DFT results

Q: What does r2SCAN give for HgCdSeTe (P3m1) (remark: doubtful: it includes the strain energy of another functional's geometry)?
A: The formation enthalpy is -0.42 eV atom⁻¹.

Q: What does PBEsol give for PtCoFeMn (Amm2) (remark: doubtful: it includes the strain energy of another functional's geometry)?
A: The formation enthalpy is -0.02 eV atom⁻¹.